formula; system; method; remark; result
(101)-oriented α-cristobalite SiO2 with 4.9 single surface silanol groups per square nanometer; "etch step (*CH2)(*O)2SiF + HF(g) + NH3(g) → (*CH2)(*O)SiF2 + *OH + NH3(g) (HF breaking the Si-O back bond, with NH3 as the proton's relay; CH2 in place of one of the site's O neighbours), periodic slab with a lateral area of 1.63 nm²"; HSE06-D3(BJ)//r2SCAN+rVV10 with a CCSD(T) cluster correction; "not checked against measurements; a proton is already shared or passed in the adsorbed state"; energy of co-adsorption of both molecules prior to reaction (exothermic negative) -1.64 eV
slab of Ge(111) whose top-layer atoms are each capped with one H; etch step (*Ge)GeHF2 + HF(g) + H2O(g) → *GeH + GeHF3(g) + H2O(g) (HF breaking the last Ge-Ge back bond, with H2O as the proton's relay), periodic slab with a lateral area of 1.25 nm²; RPBE//r2SCAN+rVV10; not checked against measurements; "energy of co-adsorption of both molecules prior to reaction (exothermic negative) -0.23 eV; net energy change from isolated reactants to isolated products -0.14 eV; reaction energy ΔEr (free reactants to adsorbed products, desorption excluded) 0.14 eV; E_des (both gaseous products together) -0.28 eV"
β-Si3N4(0001) with a mixed termination of 6.0 NH and 6.0 F per nm²; "etch step (*N)SiF3 + HF(g) + NH3(g) → *NH + NH3(g) + SiF4(g) (HF breaking the last Si-N back bond, with NH3 as the proton's relay; once the site has reacted with 2 HF), periodic slab with a lateral area of 1.50 nm²"; HSE06-D3(BJ)//r2SCAN+rVV10 with a ωB97M-V cluster correction; not checked against measurements; "energy of co-adsorption of both molecules prior to reaction (exothermic negative) -1.12 eV; net energy change from isolated reactants to isolated products -0.75 eV; reaction energy ΔEr (free reactants to adsorbed products, desorption excluded) -1.49 eV; E_des (both gaseous products together) 0.74 eV"